Computed values

Crystal, Symmetry, Method, Mean linear CTE at room temperature [ppm/K], Average linear CTE (300–1000 K) [ppm/K], Direction-averaged linear thermal expansivity at room temperature from a full quasi-harmonic calculation [ppm/K], Gruneisen constant at room temperature, Isochoric temperature derivative of pressure at room temperature [MPa/K], Zero-point volume expansion [% of volume]
niobium arsenide, I4_1md, r2SCAN meta-GGA, 6.5, 7.0, 6.7, 1.51, 3.3, 0.33